Computed values

compound, symmetry, case, theory, remark, result
La2STe2, "Cmc21, no. 36", "Sb dopant on a Te site (10-fold site), 1 in 12", PBEsol, -, net spin magnetization integrated over the cell 1 μ_B; maximum local spin moment 0.362 μ_B
CoPt3, "Pm-3m, no. 221", "Ni dopant on a Co site, 1 in 8", HSE06, "doubtful: the cells may be in different spin or electronic states, so their differences needn't come from the stated change", net spin magnetization integrated over the cell 23.96 μ_B
NiCr2S4, I41/amd, "Zn substituting for Ni, 1 in 4", HSE06, doubtful, net spin magnetization integrated over the cell 18 μ_B; maximum local spin moment 2.954 μ_B
MgLa3AlS7, "P63, no. 173", "Br dopant on a S site (site 3 of 3), 1 in 14", PBEsol, doubtful, net spin magnetization integrated over the cell 0.296 μ_B; maximum local spin moment 0.026 μ_B
Y3RuO7, "C2221, no. 20", "Ir dopant on a Ru site, 1 in 4", MS0, not the ground state, net spin magnetization integrated over the cell 11 μ_B; maximum local spin moment 2.084 μ_B
Sr2LaFe3O9, P-3m1, "neutral Fe vacancy (site 2 of 2), 45-atom cell", HSE06, -, net spin magnetization integrated over the cell 31 μ_B; maximum local spin moment 3.630 μ_B
Sr2HfPbO6, "P21/c, no. 14", "N dopant on an O site (site 2 of 3), 1 in 24", PBEsol, -, net spin magnetization integrated over the cell 1 μ_B; maximum local spin moment 0.667 μ_B
LiOsF6, R-3, "Cl substituting for F, 4.17% Cl", TASK, -, net spin magnetization integrated over the cell 12 μ_B; maximum local spin moment 2.453 μ_B